DFT results

r2SCAN run on CuNbSi2 (#129) finished: G = 115 GPa, Young's modulus (Y) = 283 GPa